Computed values

| compound | space group | system | method | longest distance from Zn to its first shell of neighbours [Å] | strain normal to the (001) plane [%] |
|---|---|---|---|---|---|
| Zn3TeS2 | I212121, orthorhombic | +1% biaxial strain in the (001) plane | r2SCAN meta-GGA | 2.648 | -0.768 |